[r2SCAN+D4] Hg3SSe2 in P-3m1 (remark: doubtful): DOS within ~0.2 eV of EF = 0.437 states/eV per atom
[DFT-r2SCAN] D022 TaAl3 in I4/mmm, +2% uniaxial strain along [001], other dimensions held: DOS within ~0.2 eV of EF = 0.145 states/eV per atom